With PBE0-D3(BJ)/SMD//B3LYP-D4, we obtain for the aqueous cleavage of the Si-N bond of SiF3-NHSiH3 (a cluster model of silicon nitride) by NH2OH (by its O) (3 further explicit waters, etchant at 1 mol/L, associative path) (remark: this method missed its lab check; no saddle was found, so a constrained structure stands in for it) a Gibbs energy of the first transition state relative to the separated reactants (Si-O forms, 25 °C) of 26.0 kJ/mol.

Calculations on the breaking of the Si–Cl bond in SiH3-Cl by aqueous HF2⁻ (3 further explicit waters, etchant at 1 mol/L, associative path) with r2SCAN-D4/SMD//B3LYP-D4 (remark: this method missed its lab check; no saddle was found, so a constrained structure stands in for it) yield a Gibbs energy of the first transition state relative to the separated reactants (Si-F forms, 25 °C) of 23.5 kJ/mol and a Gibbs energy of the second transition state relative to the separated reactants (Si-Cl breaks, 25 °C) of -3.6 kJ/mol.

Calculations on the aqueous scission of the germanium–oxygen bond in GeF3-OGe(OH)3 (a molecular model for GeO2) by HF in the presence of H3O⁺ (3 further explicit waters, etchant at 1 mol/L, its parts already together, associative path) with r2SCAN-D4/SMD//B3LYP-D4 (remark: this method missed its lab check; in ωB97M-V/SMD it lies below a neighboring minimum, so is no barrier from that side) yield a Gibbs energy of the first transition state relative to the separated reactants (Ge-O forms, 25 °C) of 25.1 kJ/mol and a Gibbs energy of the third transition state relative to the separated reactants (H transfer, 25 °C) of -54.7 kJ/mol.

With r2SCAN-D4/SMD//B3LYP-D4, we obtain for the aqueous cleavage of the Ge-H bond of GeH(GeH3)F-H (a cluster model of germanium) by water (3 further explicit waters, in pure water, associative path) (remark: this method missed its lab check; no saddle was found, so a constrained structure stands in for it) a Gibbs energy of the first transition state relative to the separated reactants (Ge-O forms, 25 °C) of 23.8 kJ/mol.